Simulation summary

Task: estimate the optB86b-vdW result for La2BiTe (Cmme).
Answer: D(E) averaged from about 0.4 eV below to about 0.4 eV above E_F 0.580 states/eV per atom

Q: What does r2SCAN+rVV10 give for cobalt platinum nickel silicide (CoPtNi₆Si₈) (Pm, No. 6) ((001) biaxial strain, ε = -1%)?
A: The D(E) averaged from about 0.4 eV below to about 0.4 eV above E_F is 0.262 states/eV per atom.

Task: estimate the r2SCAN result for Pt₅Ni₃ intermetallic (Cmmm, No. 65) (ferromagnetic configuration).
Answer: D(E) averaged from about 0.4 eV below to about 0.4 eV above E_F 1.148 states/eV per atom, DOS spin polarization near E_F -50.39 % and highest spin magnetic moment among all atomic sites 0.955 μ_B

Task: estimate the PBEsol result for RbPdAu₃C₆N₆ (P312, No. 149) (remark: doubtful: the average over energy may be far from the value at the Fermi level itself, and can even change the other way).
Answer: D(E) averaged from about 0.4 eV below to about 0.4 eV above E_F 0.329 states/eV per atom

Task: estimate the HSE12s result for CoRuCu₁₆ intermetallic (C2/m, No. 12).
Answer: D(E) averaged from about 0.4 eV below to about 0.4 eV above E_F 0.248 states/eV per atom, DOS spin polarization near E_F -12.64 % and highest spin magnetic moment among all atomic sites 1.986 μ_B

Q: What does PBEsol give for NbNiPt intermetallic (Pma2, No. 28) (lattice parameters set to NbCuNi values)?
A: The D(E) averaged from about 0.4 eV below to about 0.4 eV above E_F is 1.084 states/eV per atom.

Task: estimate the rev-vdW-DF2 result for OsP₆O₁₂ (R-3, No. 148).
Answer: D(E) averaged from about 0.4 eV below to about 0.4 eV above E_F 0.290 states/eV per atom, DOS spin polarization near E_F 30.41 % and highest spin magnetic moment among all atomic sites 1.314 μ_B

Q: What does LDA give for vanadium selenide (VSe₂) (P6₃mc, No. 186)?
A: The D(E) averaged from about 0.4 eV below to about 0.4 eV above E_F is 0.707 states/eV per atom, the DOS spin polarization near E_F is -8.17 % and the highest spin magnetic moment among all atomic sites is 0.499 μ_B.

Q: What does LDA give for ZrNbW₄Cr₂N₄ (I4mm, No. 107)?
A: The D(E) averaged from about 0.4 eV below to about 0.4 eV above E_F is 0.365 states/eV per atom.

Task: estimate the PBEsol result for CoNiPt₂ intermetallic (Pmmm, No. 47) (Pmmm-ordered, unlike-pair fraction 50%).
Answer: D(E) averaged from about 0.4 eV below to about 0.4 eV above E_F 1.294 states/eV per atom, DOS spin polarization near E_F -37.59 %, highest spin magnetic moment among all atomic sites 1.891 μ_B and total energy with respect to the Pmmm configuration with 17% unlike-atom pairs -7.813 meV/atom

Task: estimate the PBEsol+SOC result for MnPb4 (Fmmm) (on the lattice of MnSn4).
Answer: D(E) averaged from about 0.4 eV below to about 0.4 eV above E_F 0.589 states/eV per atom, highest spin magnetic moment among all atomic sites 2.728 μ_B and largest absolute orbital contribution to an atom's magnetic moment 0.187 μ_B

Task: estimate the r2SCAN result for Fe₅GaIn₂ intermetallic (P4/mmm, No. 123) (at 10 gigapascals).
Answer: D(E) averaged from about 0.4 eV below to about 0.4 eV above E_F 0.643 states/eV per atom, DOS spin polarization near E_F -51.09 % and highest spin magnetic moment among all atomic sites 2.897 μ_B

Q: What does r2SCAN give for Co2AlInO8 (P-1) (spins ferromagnetic)?
A: The D(E) averaged from about 0.4 eV below to about 0.4 eV above E_F is 0.347 states/eV per atom, the DOS spin polarization near E_F is -96.59 % and the highest spin magnetic moment among all atomic sites is 0.867 μ_B.

Q: What does HSE06 give for Fe₆PtPd intermetallic (C2/m, No. 12) (atomic ordering with P4/mmm symmetry)?
A: The D(E) averaged from about 0.4 eV below to about 0.4 eV above E_F is 0.333 states/eV per atom, the DOS spin polarization near E_F is -52.18 % and the highest spin magnetic moment among all atomic sites is 3.222 μ_B.

Q: What does r2SCAN give for La₂GaAl₂Sn intermetallic (P-6m2, No. 187) (P-6m2-ordered, unlike-pair fraction 62%)?
A: The D(E) averaged from about 0.4 eV below to about 0.4 eV above E_F is 0.400 states/eV per atom and the total energy with respect to the P-6m2 configuration with 25% unlike-atom pairs is -19.65 meV/atom.

Q: What does r2SCAN give for Mg6Pd8SbAs (P2/m) (+0.5% biaxial strain in the (001) plane)?
A: The D(E) averaged from about 0.4 eV below to about 0.4 eV above E_F is 0.318 states/eV per atom, the E_strained − E_unstrained is 0.530 meV/atom and the average in-plane normal stress (+ tensile, − compressive) is 1.064 GPa.

Task: estimate the OFR2 result for Mn3IrRhSe8 (Cm) (at 4 GPa) (remark: not the ground state).
Answer: D(E) averaged from about 0.4 eV below to about 0.4 eV above E_F 0.540 states/eV per atom, DOS spin polarization near E_F 9.74 % and highest spin magnetic moment among all atomic sites 3.476 μ_B

Task: estimate the SCAN result for Mg2Ge (Pnma).
Answer: D(E) averaged from about 0.4 eV below to about 0.4 eV above E_F 0.176 states/eV per atom

Task: estimate the r2SCAN result for HfMn3Li8 (P3m1) (on the lattice of HfMn3Zn8).
Answer: D(E) averaged from about 0.4 eV below to about 0.4 eV above E_F 0.628 states/eV per atom, DOS spin polarization near E_F -35.66 % and highest spin magnetic moment among all atomic sites 4.213 μ_B

Q: What does PBEsol give for Sc2Co3Fe (P63/mmc) (remark: doubtful)?
A: The D(E) averaged from about 0.4 eV below to about 0.4 eV above E_F is 1.123 states/eV per atom.

Task: estimate the PBEsol result for Sc₃IrZn₂ intermetallic (P4/mmm, No. 123).
Answer: D(E) averaged from about 0.4 eV below to about 0.4 eV above E_F 0.669 states/eV per atom

Task: estimate the optB86b-vdW result for Sr₃Ta₂O₃S₄ (P6₃, No. 173) (lattice parameters set to Ba₃Ta₂O₃S₄ values).
Answer: D(E) averaged from about 0.4 eV below to about 0.4 eV above E_F 0.289 states/eV per atom

Task: estimate the vdW-DF result for Ge₃Bi₂S₆ (R3m, No. 160) (at 0.5 gigapascals).
Answer: D(E) averaged from about 0.4 eV below to about 0.4 eV above E_F 0.199 states/eV per atom

Task: estimate the PBEsol result for chromium tungsten nitride (CrWN₂) (Cm, No. 8).
Answer: D(E) averaged from about 0.4 eV below to about 0.4 eV above E_F 0.455 states/eV per atom and highest spin magnetic moment among all atomic sites 2.268 μ_B

Q: What does rev-vdW-DF2 give for Zr5S2Se4Te4 (P3m1)?
A: The D(E) averaged from about 0.4 eV below to about 0.4 eV above E_F is 0.303 states/eV per atom.

Q: What does BLYP give for La2AgSb2O (C2/m)?
A: The D(E) averaged from about 0.4 eV below to about 0.4 eV above E_F is 0.175 states/eV per atom.

Q: What does rSCAN give for Sn₆Ge₅Pb (P3m1, No. 156)?
A: The D(E) averaged from about 0.4 eV below to about 0.4 eV above E_F is 0.176 states/eV per atom.

Q: What does r2SCAN give for SrCa₂Cr₃Ni₃P₆ (F222, No. 22) (at 6 gigapascals)?
A: The D(E) averaged from about 0.4 eV below to about 0.4 eV above E_F is 0.542 states/eV per atom.

Task: estimate the PBEsol result for CoRuNi₂Cu₈ intermetallic (I4/mmm, No. 139).
Answer: D(E) averaged from about 0.4 eV below to about 0.4 eV above E_F 0.844 states/eV per atom, DOS spin polarization near E_F -11.34 %, polycrystalline shear modulus in the Voigt-Reuss-Hill approximation 69.53 GPa, Young's modulus E in the Hill approximation 186.3 GPa, single-crystal elastic constant C11 241.8 GPa and single-crystal elastic constant C12 176.7 GPa

Task: estimate the r2SCAN+D3(BJ) result for LuPd₃Au intermetallic (P-1, No. 2).
Answer: D(E) averaged from about 0.4 eV below to about 0.4 eV above E_F 0.493 states/eV per atom

Task: estimate the r2SCAN result for tetragonal Nb₅Ge₃ ((100) biaxial strain, ε = +1%).
Answer: D(E) averaged from about 0.4 eV below to about 0.4 eV above E_F 0.422 states/eV per atom, E_strained − E_unstrained 4.058 meV/atom and average in-plane normal stress (+ tensile, − compressive) 3.796 GPa

Task: estimate the PBEsol result for Sn₂CrTe₂F₂ (P-4m2, No. 115) (remark: not the ground state).
Answer: D(E) averaged from about 0.4 eV below to about 0.4 eV above E_F 0.536 states/eV per atom and highest spin magnetic moment among all atomic sites 3.408 μ_B